Calculated properties

* PdNi<sub>4</sub> (I4/m), (110)-oriented surface, film thickness 8.0 Å: EAM (force field) surface energy 2.03 J/m2
* RhPd5 (P4/mmm), (101) surface, 8.0 Å film: PBEsol surface energy 2.10 J/m2
* LiSc<sub>2</sub>NbO<sub>6</sub> (R3), neutral scandium vacancy (VSc) (site 2 of 2), supercell size: 40 atoms, reference: pure elements: r²SCAN+rVV10 (remark: doubtful) formation energy 14.30 eV
* BaPdInSn<sub>2</sub> (I4mm), (100)-oriented surface, film thickness 9.7 Å: LDA work function 3.46 eV
* Mg6CuGa2 (P-62m), neutral Ga vacancy, 27-atom cell, from the pure elements: TPSS (remark: doubtful: it includes the strain energy of another functional's geometry) formation energy 0.97 eV
* Co<sub>3</sub>Al<sub>2</sub>B<sub>2</sub> (Cmmm): PBEsol+DMFT computed band gap 0.00 eV
* Sr<sub>2</sub>Pt<sub>3</sub>AuAs<sub>4</sub> (P-4m2), neutral strontium on the gold site (SrAu), simulation box of 40 atoms: OFR2 density of states within about 0.4 eV of the Fermi level 0.357 states/eV per atom
* TiCoNi<sub>2</sub>Al<sub>4</sub> (P4/mmm), niobium substituting for titanium (NbTi), 1 in every 4 substituted: r2SCAN lattice constant a 3.958 Å, lattice constant c 6.537 Å, mean distance from the doped site to its 12 nearest neighbours 2.734 Å, change in volume per atom 0.542 %
* RhNi<sub>4</sub> (I4/mmm), (101)-oriented surface, film thickness 10.0 Å: PBEsol surface energy 2.58 J/m2
* ScAlO3 perovskite (Pnma), (100) surface, 5.2 Å film: PBEsol surface energy 1.69 J/m2
* MnTa<sub>2</sub>F<sub>12</sub> (P-1), nanosheet, 2-layer stack: SOGGA net magnetic moment 0.33 μB/atom
* HfZr<sub>2</sub>TiN<sub>4</sub> (P3m1): PBEsol density of states within about 0.4 eV of the Fermi level 0.286 states/eV per atom